DFT results

compound & space group & method & hole mass (harmonic mean over directions) [m_e] \\
\hline
BaPtSO$_{6}$ & P312, no. 149 & MS1 & 3.153 \\
NaAg$_{4}$Cl$_{5}$ & I4/mmm, no. 139 & LDA & 0.785 \\